First-principles data

the aqueous cleavage of the Si-O bond of Si(OH)2-O in the ring Si(OH)2O(SiH2O)4 (a cluster model of SiO2) by water (helped by H3PO4) (3 additional explicit water molecules, 1 M etchant, associative mechanism) was studied in PBE0-D3(BJ)/SMD//B3LYP-D4 (remark: this method missed its lab check), where its ΔG_RC relative to isolated reactants (T = 25 °C) equals 6.0 kJ/mol, its relative Gibbs energy of TS1 (Si-O formation, 25 °C, separated reactants taken as zero) equals 60.9 kJ/mol, its free energy of intermediate 1 (adduct) at 25 °C with respect to the separated reactants equals 49.2 kJ/mol, its ΔG(separated reactants → adduct Int2) at 25 °C equals 84.6 kJ/mol, its G_rel of the 3rd TS (Si–O bond scission with H transfer, T = 25 °C, zero at isolated reactants) equals 86.9 kJ/mol and its Gibbs free energy of the product complex relative to the separated reactants at 25 °C equals 25.3 kJ/mol.
the aqueous oxidation of the Si-C bond of Si(OH)3-CH3 (a cluster model of a low-k organosilicate) by H2O2 with F⁻ (multi-step oxidation pathway, 3 extra explicit waters, 1 mol L⁻¹ pre-associated etchant) was studied in DLPNO-CCSD(T)/CBS//B3LYP-D4 plus ωB97M-V/SMD solvation (remark: this method missed its lab check), where its ΔG_RC relative to isolated reactants (T = 25 °C) equals 10.3 kJ/mol, its relative Gibbs energy of TS1 (Si-O bond forming and H transfer, 25 °C, separated reactants taken as zero) equals 74.6 kJ/mol, its G_rel of the intermediate (adduct, 25 °C, separated reactants as reference) equals 62.0 kJ/mol, its Gibbs energy of the second transition state relative to the separated reactants (C-O forms, Si-C breaks, O-O breaks and H transfer, 25 °C) equals 147.3 kJ/mol and its Gibbs free energy of the product complex relative to the separated reactants at 25 °C equals -329.6 kJ/mol.
the aqueous cleavage of the Si-O bond of Si(CH=CH2)(OH)2-OSiH3 (a cluster model of a low-k film or a silane's monolayer) by F⁻ (3 further explicit waters, etchant at 1 mol/L, associative path) was studied in ωB97M-V/C-PCM//B3LYP-D4 (remark: this method missed its lab check), where its ΔG_RC relative to isolated reactants (T = 25 °C) equals 11.0 kJ/mol, its relative Gibbs energy of TS1 (Si-F formation, 25 °C, separated reactants taken as zero) equals 37.3 kJ/mol, its G_rel of the intermediate (adduct, 25 °C, separated reactants as reference) equals 31.8 kJ/mol, its G_rel(TS2) at 25 °C (Si–O bond rupture, isolated reactants = 0) equals 56.4 kJ/mol and its Gibbs free energy of the product complex relative to the separated reactants at 25 °C equals 26.2 kJ/mol.
HF-mediated Si–N bond breaking with H₃O⁺ participation in the Si(OH)₃-NHSiF₃ cluster model of SiN_x in aqueous media (3 extra explicit H2O, [preassociated etchant] = 1 M, associative mechanism) was studied in LC-ωPBE-D3(BJ)/SMD//B3LYP-D4 (remark: this method missed its lab check), where its ΔG_RC relative to isolated reactants (T = 25 °C) equals 28.5 kJ/mol, its relative Gibbs energy of TS1 (Si-F bond forming and H transfer, 25 °C, separated reactants taken as zero) equals 57.6 kJ/mol, its free energy of intermediate 1 (adduct) at 25 °C with respect to the separated reactants equals 36.2 kJ/mol, its ΔG(separated reactants → adduct Int2) at 25 °C equals 10.4 kJ/mol, its Gibbs free energy change at 25 °C from the isolated reactants to the third transition state (transfer of hydrogen) equals 40.7 kJ/mol and its relative free energy ΔG of the adduct INT3 at 25 °C with the separated reactants as reference equals 19.8 kJ/mol.
Within PBE0-D3(BJ)/SMD//B3LYP-D4, H₃PO₄ attack on a Si(OSiH₃)(OH)₂-OSiH₃ cluster representing SiO₂ with Si–O bond rupture in aqueous medium (3 additional explicit water molecules, 1 M etchant, associative mechanism) (remark: this method missed its lab check) is found to have a ΔG_RC relative to isolated reactants (T = 25 °C) of 15.2 kJ/mol, a free energy of intermediate 1 (adduct) at 25 °C with respect to the separated reactants of 48.7 kJ/mol, a ΔG of TS2 vs. separated reactants (H transfer, 25 °C) of 62.7 kJ/mol, a ΔG(separated reactants → adduct Int2) at 25 °C of 63.9 kJ/mol and a Gibbs free energy of the product complex relative to the separated reactants at 25 °C of 18.1 kJ/mol.
Within DLPNO-CCSD(T)/CBS//B3LYP-D4 plus ωB97M-V/SMD solvation, wet-chemical oxidation of the Si-H bond in SiH₃-H with an aqueous H₂O₂ solution (oxidation in a single elementary step, 1 molar etchant, 3 more waters included explicitly) (remark: this method missed its lab check) is found to have a ΔG_RC relative to isolated reactants (T = 25 °C) of 26.0 kJ/mol, a relative free energy of the TS (Si-H and O-O cleavage with Si-O and H-O formation, separated reactants = 0, 25 °C) of 144.5 kJ/mol and a Gibbs free energy of the product complex relative to the separated reactants at 25 °C of -410.5 kJ/mol.
the Si-N cleavage reaction in the SiN_x wet etch by aqueous HCl (model cluster Si(NH₂)₃-N(SiH₃)₂) (3 extra explicit H2O, [preassociated etchant] = 1 M, direct route, no adduct) was studied in LC-ωPBE-D3(BJ)/SMD//B3LYP-D4 (remark: this method missed its lab check), where its ΔG_RC relative to isolated reactants (T = 25 °C) equals -29.9 kJ/mol, its relative free energy of the TS (Si-Cl formation and Si-N cleavage, separated reactants = 0, 25 °C) equals 54.8 kJ/mol and its Gibbs free energy of the product complex relative to the separated reactants at 25 °C equals -40.6 kJ/mol.
HF-mediated Si–N bond breaking with H₃O⁺ participation in the Si(NHSiH₃)(OH)₂-NHSiH₃ cluster model of SiN_x in aqueous media (3 extra explicit H2O, [preassociated etchant] = 1 M, associative mechanism) was studied in ωB97M-V/SMD//B3LYP-D4 (remark: this method missed its lab check), where its ΔG_RC relative to isolated reactants (T = 25 °C) equals 5.9 kJ/mol, its relative Gibbs energy of TS1 (Si-F formation, 25 °C, separated reactants taken as zero) equals 27.3 kJ/mol, its free energy of intermediate 1 (adduct) at 25 °C with respect to the separated reactants equals -21.5 kJ/mol, its ΔG of TS2 vs. separated reactants (H transfer, 25 °C) equals -0.9 kJ/mol, its ΔG(separated reactants → adduct Int2) at 25 °C equals -48.2 kJ/mol and its Gibbs free energy of the product complex relative to the separated reactants at 25 °C equals -67.9 kJ/mol.